First-principles data

RhAsS (#29) by DFT-r2SCAN -> E_f -0.76 eV per atom
Zn5CdS2Se4 (#1), Fe_Zn (site 5 of 5), 1 out of 10 by DFT-HSE06 (remark: doubtful: it includes the strain energy of another functional's geometry) -> energy of substitution 0.12 eV